Compound, Space group, Case, Functional, Result
MgB2C2, "Cmce, No. 64", compare: elements, LDA, calculated band gap in LDA 0.95 eV
Cd2ZnBeTe4, I-42m, -, HSE06+D3, volume 28.6 Å³/atom